| formula | space group | functional | remark | E_form [eV/atom] |
|---|---|---|---|---|
| Rh6Zn3Al2Ga | Cmmm | r2SCAN | - | -0.80 |
| HgZnSSe | P63mc | r2SCAN | - | -0.53 |
| intermetallic Pd3Al | Fm-3m, #225 | HSE06 | doubtful: it includes the strain energy of another functional's geometry | -0.75 |
| Ba2NbSnO6 | P4/mmm | PBEsol | - | -2.63 |
| Pb2HfSnO6 (lead hafnium tin oxide) | Fm-3m, #225 | SevenNet-l3i5 (machine-learned potential) | - | -1.97 |
| CdHg3ZnTe5 (cadmium mercury zinc telluride) | R3m, #160 | HSE06 | doubtful: it includes the strain energy of another functional's geometry | -0.39 |
| intermetallic SrAg5 | F-43m, #216 | PBEsol | - | -0.14 |
| LiZnGe (lithium zinc germanide) | P6_3/mmc, #194 | HSE06 | - | -0.17 |
| Ba2NiAs2 | I4/mmm | HSE06 | doubtful: it includes the strain energy of another functional's geometry | -0.89 |
| Sc4ZrS | C2/c | PBEsol | - | -0.60 |
| intermetallic Ti2MoPt | P4/mmm, #123 | HSE06 | - | -0.67 |
| Hf2TiIrO8 (hafnium titanium iridium oxide) | C2/m, #12 | MACE-MPA-0 (machine-learned potential) | - | -2.78 |
| PdAu6In2 | C2/m | SCAN | doubtful: it includes the strain energy of another functional's geometry | -0.21 |
| YIn3C3 (yttrium indium carbide) | P6_3/mmc, #194 | HSE06 | - | 0.44 |
| delta-Al3Pd2 | P-3m1, #164 | AM05 | - | -0.75 |
| intermetallic Pd9AgBi2 | P4/mmm, #123 | HSE06 | - | -0.34 |